First-principles data

| Compound | System | Functional | Remark | Result |
|---|---|---|---|---|
| a-Ga-Zn-O (cation ratio Ga:Zn = 1:1) | O atom (bonded to 2 Ga and 1 Zn; 2.68 Å from the defect) at an O vacancy (charge 0; the missing O was bonded to 3 Ga; nearest metals Ga at 1.5 Å, Ga at 1.9 Å, Ga at 2.1 Å, Zn at 3.2 Å and Zn at 3.6 Å) | LAK on r2SCAN geometries | such values missed their lab check; a learned potential made the glass; includes a lasting rearrangement of the glass | ¹⁷O C_Q 5.78 MHz |
| amorphous In-Ga-Zn oxide (In:Ga:Zn = 1:3:6) | O atom (bonded to 2 Ga and 1 Zn at 1.82 to 1.89 Å), defect-free, quenched sample 6 | r2SCAN with semicore states | such values missed their lab check; a learned potential made the glass | ¹⁷O C_Q 4.60 MHz |
| a-In-Ga-O (cation ratio In:Ga = 1:5) | O atom (bonded to 2 In and 1 Ga at 1.80 to 2.18 Å), defect-free, quenched sample 8 | r2SCAN with semicore states | such values missed their lab check; a learned potential made the glass | ¹⁷O C_Q 3.80 MHz |
| a-In-Zn-O (cation ratio In:Zn = 2:1) | O atom (bonded to 2 In and 1 Zn; to 2 In and 2 Zn without the defect; 2.95 Å from the defect) at an O vacancy holding two H (charge +2; as one H on metal and a hydroxyl; the missing O was bonded to 3 In and 1 Zn; nearest metals In at 2.1 Å, In at 2.1 Å, In at 2.6 Å, Zn at 2.9 Å and In at 3.2 Å) | DFT-r2SCAN | such values missed their lab check; a learned potential made the glass | ¹⁷O C_Q 5.69 MHz; asymmetry parameter of the nuclear quadrupole interaction 0.79 |
| amorphous phase of In-Ga-Zn-O with 5:1:3 cation stoichiometry | O atom (bonded to 1 In and 3 Zn; 2.06 Å from the defect) at interstitial H (charge +1; as a hydroxyl; nearest metals Zn at 2.4 Å, Zn at 2.5 Å, Zn at 2.5 Å, In at 2.6 Å and In at 2.7 Å) | DFT-r2SCAN | such values missed their lab check; a learned potential made the glass; the structure isn't a minimum in HSE06; includes a lasting rearrangement of the glass | ¹⁷O C_Q 2.60 MHz; asymmetry parameter of the nuclear quadrupole interaction 0.39 |
| a-In-Ga-O (cation ratio In:Ga = 3:1) | O atom (bonded to 1 In and 2 Ga at 1.83 to 2.16 Å), defect-free, quenched sample 7 | LAK on r2SCAN geometries | such values missed their lab check; a learned potential made the glass | ¹⁷O C_Q -4.00 MHz |
| amorphous In-Ga oxide (In:Ga = 1:2) | O atom (bonded to 2 In and 1 Ga at 1.84 to 2.16 Å), defect-free, quenched sample 7 | LAK on r2SCAN geometries | such values missed their lab check; a learned potential made the glass | ¹⁷O C_Q 5.35 MHz |
| a-In-Zn-O (cation ratio In:Zn = 1:5) | O atom (bonded to 1 In and 3 Zn; 3.35 Å from the defect) at an O vacancy holding one H (charge -1; as H on metal; the missing O was bonded to 2 In and 1 Zn; nearest metals In at 1.7 Å, Zn at 1.8 Å, In at 2.6 Å, Zn at 2.8 Å and In at 3.0 Å) | LAK on r2SCAN geometries | such values missed their lab check; a learned potential made the glass; it may ionize in a larger cell; metals trap two of the electrons, and in HSE06 such forms are almost never as stable as charge +1 | ¹⁷O C_Q -2.45 MHz |
| a-Ga-Zn-O (cation ratio Ga:Zn = 1:2) | O atom (bonded to 1 Ga and 3 Zn; 2.88 Å from the defect) at interstitial H (charge -1; as a hydroxyl; nearest metals Ga at 2.3 Å, Zn at 2.4 Å, Zn at 2.6 Å, Zn at 2.7 Å and Zn at 3.0 Å) | HSE06 on r2SCAN geometries | such values missed their lab check; a learned potential made the glass; metals trap two of the electrons, and in HSE06 such forms are almost never as stable as charge +1; includes a lasting rearrangement of the glass | ¹⁷O C_Q -3.04 MHz |
| amorphous In-Ga-Zn oxide (In:Ga:Zn = 2:1:2) | O atom (bonded to 2 In and 2 Zn; 2.62 Å from the defect) at an O vacancy with one H 2.2 Å away (charge -1; as H on metal; the missing O was bonded to 3 In and 1 Ga; the metals nearest to the vacant site are Ga at 1.6 Å, In at 2.2 Å, In at 2.5 Å, In at 2.5 Å and Ga at 3.4 Å) | LAK on r2SCAN geometries | such values missed their lab check; a learned potential made the glass; it may ionize in a larger cell; metals trap two of the electrons, and in HSE06 such forms are almost never as stable as charge +1 | ¹⁷O C_Q 2.11 MHz |
| amorphous phase of In-Ga-Zn-O with 1:1:2 cation stoichiometry | O atom (bonded to 1 In, 1 Ga and 2 Zn; 3.87 Å from the defect) at interstitial H (charge +1; as a hydroxyl; nearest metals Zn at 2.4 Å, Zn at 2.6 Å, Ga at 2.6 Å, In at 2.8 Å and Ga at 2.8 Å) | HSE06 on r2SCAN geometries | such values missed their lab check; a learned potential made the glass | ¹⁷O C_Q 3.53 MHz |
| a-In-Zn-O (cation ratio In:Zn = 1:1) | O atom (bonded to 3 In and 1 Zn; 3.18 Å from the defect) at interstitial H (charge +1; as a hydroxyl; nearest metals Zn at 2.5 Å, Zn at 2.6 Å, Zn at 2.6 Å, In at 2.6 Å and In at 2.8 Å) | HSE06 on r2SCAN geometries | such values missed their lab check; a learned potential made the glass | ¹⁷O C_Q -3.22 MHz |
| amorphous In-Zn oxide (In:Zn = 5:1) | O atom (bonded to 3 In; 2.86 Å from the defect) at interstitial H (charge -1; as a hydroxyl; nearest metals In at 2.6 Å, In at 2.6 Å, In at 2.7 Å, Zn at 2.9 Å and In at 2.9 Å) | LAK on r2SCAN geometries | such values missed their lab check; a learned potential made the glass; it may ionize in a larger cell; metals trap two of the electrons, and in HSE06 such forms are almost never as stable as charge +1; includes a lasting rearrangement of the glass | ¹⁷O C_Q 3.97 MHz |
| amorphous phase of In-Ga-Zn-O with 1:2:1 cation stoichiometry | O atom (bonded to 1 Ga and 2 Zn; 2.95 Å from the defect) at interstitial H (charge -1; as a hydroxyl; nearest metals Zn at 2.3 Å, Zn at 2.4 Å, Zn at 2.6 Å, Ga at 2.8 Å and Ga at 3.5 Å) | LAK on r2SCAN geometries | such values missed their lab check; a learned potential made the glass; metals trap two of the electrons, and in HSE06 such forms are almost never as stable as charge +1; includes a lasting rearrangement of the glass; the sign means little, as η is near 1 | ¹⁷O C_Q 3.53 MHz |
| amorphous In-Ga oxide (In:Ga = 2:1) | O atom (bonded to 3 In and 1 Ga at 1.97 to 2.27 Å), defect-free, quenched sample 4 | LAK on r2SCAN geometries | such values missed their lab check; a learned potential made the glass | ¹⁷O C_Q 2.60 MHz |
| amorphous phase of In-Ga-Zn-O with 2:3:1 cation stoichiometry | O atom (bonded to 2 In, 1 Ga and 1 Zn; 2.83 Å from the defect) at interstitial H (charge -1; as H on metal; nearest metals Ga at 1.5 Å, Ga at 2.5 Å, Ga at 2.7 Å, In at 2.9 Å and In at 3.2 Å) | LAK on r2SCAN geometries | such values missed their lab check; a learned potential made the glass; usually not the lowest form at this charge | ¹⁷O C_Q 2.15 MHz |
| amorphous phase of In-Ga-Zn-O with 3:1:1 cation stoichiometry | O atom (bonded to 2 In, 1 Ga and 1 Zn; 2.63 Å from the defect) at an O vacancy (charge 0; the missing O was bonded to 2 In, 1 Ga and 1 Zn; nearest metals Ga at 1.4 Å, In at 2.0 Å, In at 2.2 Å, Zn at 2.6 Å and Ga at 3.2 Å) | HSE06 on r2SCAN geometries | such values missed their lab check; a learned potential made the glass; it may ionize in a larger cell | ¹⁷O C_Q -2.42 MHz |
| a-Ga-Zn-O (cation ratio Ga:Zn = 2:1) | O atom (bonded to 2 Ga and 1 Zn at 1.81 to 2.00 Å), defect-free, quenched sample 6 | r2SCAN with semicore states | such values missed their lab check; a learned potential made the glass | ¹⁷O C_Q 4.76 MHz |
| a-Ga-Zn-O (cation ratio Ga:Zn = 5:1) | O atom (bonded to 3 Ga; 3.23 Å from the defect) at interstitial H (charge -1; as a hydroxyl; nearest metals Ga at 2.5 Å, Zn at 2.6 Å, Ga at 2.7 Å, Zn at 2.8 Å and Ga at 3.0 Å) | DFT-r2SCAN | such values missed their lab check; a learned potential made the glass; metals trap two of the electrons | ¹⁷O C_Q 5.12 MHz; asymmetry parameter of the nuclear quadrupole interaction 0.16 |
| a-In-Ga-O (cation ratio In:Ga = 1:1) | O atom (bonded to 4 In at 2.12 to 2.33 Å), defect-free, quenched sample 6 | r2SCAN with semicore states | such values missed their lab check; a learned potential made the glass | ¹⁷O C_Q 0.60 MHz |
| amorphous phase of In-Ga-Zn-O with 4:1:1 cation stoichiometry | O atom (bonded to 3 In and 1 Zn at 2.06 to 2.22 Å), defect-free, quenched sample 5 | r2SCAN with semicore states | such values missed their lab check; a learned potential made the glass | ¹⁷O C_Q 2.69 MHz |
| a-In-Zn-O (cation ratio In:Zn = 1:2) | O atom (bonded to 1 In and 2 Zn; to 1 In and 3 Zn without the defect; 2.98 Å from the defect) at interstitial H (charge -1; as a hydroxyl; nearest metals Zn at 2.5 Å, Zn at 2.7 Å, In at 2.8 Å, Zn at 2.8 Å and In at 3.1 Å) | DFT-r2SCAN | such values missed their lab check; a learned potential made the glass; it may ionize in a larger cell; metals trap two of the electrons, and in HSE06 such forms are almost never as stable as charge +1; includes a lasting rearrangement of the glass | ¹⁷O C_Q -1.50 MHz; asymmetry parameter of the nuclear quadrupole interaction 0.68 |
| amorphous In2O3 | O atom (bonded to 4 In; 3.13 Å from the defect) at interstitial H (charge -1; as a hydroxyl; nearest metals In at 2.3 Å, In at 2.6 Å, In at 2.7 Å, In at 2.9 Å and In at 3.0 Å) | LAK on r2SCAN geometries | such values missed their lab check; a learned potential made the glass; metals trap two of the electrons, and in HSE06 such forms are almost never as stable as charge +1; includes a lasting rearrangement of the glass | ¹⁷O C_Q 2.96 MHz |
| amorphous In-Ga-Zn oxide (In:Ga:Zn = 1:4:1) | O atom (bonded to 1 Ga and 2 Zn; 3.67 Å from the defect) at interstitial H (charge +1; as a hydroxyl; nearest metals Zn at 2.5 Å, Ga at 2.5 Å, Ga at 2.6 Å, Zn at 2.6 Å and Ga at 2.7 Å) | HSE06 on r2SCAN geometries | such values missed their lab check; a learned potential made the glass | ¹⁷O C_Q 5.58 MHz |